First-principles data

We ran r2SCAN+rVV10 on P4/nmm TmOI(001) on Fd-3m Ge(100) and found that its interface separation energy is 0.339 J/m², its shortest interfacial contact distance is 3.85 angstrom and its interface dipole potential step ΔV is -0.134 eV.
We ran r2SCAN+rVV10 on Li3Sb(110) with a MgSe(100) overlayer and found that its interface separation energy is 0.492 J/m², its shortest interfacial contact distance is 2.75 angstrom and its interface dipole potential step ΔV is -0.431 eV.
We ran r2SCAN+rVV10 on SnO2(100) with a SrZrN2(10-14) overlayer and found that its interface separation energy is 1.62 J/m², its shortest interfacial contact distance is 2.14 angstrom and its interface dipole potential step ΔV is -3.40 eV.
When Ba3MgNb2O9(11-20) with a Ti5Si3(10-10) overlayer is calculated with r2SCAN+rVV10 (remark: this method failed a lab check: work of separation), the interface separation energy is 2.57 J/m².